{"compound": "α-cristobalite SiO₂(101) surface with a single-silanol density of 4.9 nm⁻²", "system": "reaction O-H* + ReF6 → O-ReF5* + HF (first ligand exchange), slab model with a 1.63 nm² lateral cell", "method": "r2SCAN+rVV10", "length of the newly formed Re-O bond in the product [Å]": 1.78}